DFT results

We ran DFT (PBEsol) on VInO3 (#161) and found that its DOS near E_F (about ±0.4 eV) is 0.515 states/eV per atom, its spin polarisation in the vicinity of the Fermi level is 95.57 %, its largest local magnetic moment (spin contribution) is 1.792 Bohr magnetons and its alloy formation enthalpy from the R-3c parent compounds In2O3 and V2O3 is 98.83 meV/atom.
When NaSrPb3B3N6 (#166) is calculated with WC (remark: doubtful: it includes the strain energy of another functional's geometry), the formation energy is -0.37 eV/atom.
We ran HSE12 on a neutral As antisite on the Sb site (AsSb) (site 1 of 4) in In8P3AsSb4 (#6) (32-atom host supercell) and found that its computed electronic gap between occupied and empty levels is 0.097 eV.
When a (100)-oriented ZnSeF surface (#5) (film thickness 13.6 Å) is calculated with hybrid DFT (HSE06), the electron affinity is 3.94 eV.
When substitutional Zr on the La site (ZrLa) in LaRuFeSi2 (#119) (1 out of 5) is calculated with DFT (PBEsol), the ΔE_sub is 0.62 eV.
We ran hybrid DFT (HSE06) on KAlS2 (#15) and found that its mean separation ⟨d⟩ between sulfur and its 2 closest neighbors is 2.254 Å.
When MoInO4 (#14) is calculated with DFT (LDA), the largest local magnetic moment (spin contribution) is 0.320 Bohr magnetons.
When a 2D sheet of ZrSn3Se8 (#10) (2 monolayers) is calculated with r2SCAN+D3(BJ), the VBM depth below vacuum is 6.20 eV.
When RbCaVI4Cl2 (#5) is calculated with hybrid DFT (HSE06), the net spin moment is 0.22 μ_B/atom.
We ran DFT (PBEsol) on CeCoSb2 (#129) and found that its V/N is 21.8 Å^3/atom.
We ran PET-OMat-S (machine-learned potential) on La3ZnIn2 (#123) and found that its formation energy is -0.46 eV/atom.
We ran vdW-DF3-opt2 on MoPd7 (#139) and found that its DOS near E_F (about ±0.2 eV) is 0.942 states/eV per atom.
We ran mTASK on a (010)-oriented CoAsS surface (#29) (film thickness 11.0 Å) and found that its VBM depth below vacuum is 4.96 eV.
We ran r2SCAN+D3(BJ) on a neutral Al antisite on the As site (AlAs) (site 2 of 6) in InGaAl4As6 (#156) (48-atom host supercell) and found that its computed electronic gap between occupied and empty levels is 0.000 eV.
When the neutral B interstitial (B_{i}) in HfPtCuIn (#216) (32-atom simulation cell, with respect to the elemental phases) is calculated with BEEF-vdW (remark: doubtful: it includes the strain energy of another functional's geometry), the E_form is 2.33 eV.
When RhNbO4 (P2/c) is calculated with r2SCAN+D3(BJ), the V/N is 10.9 Å^3/atom.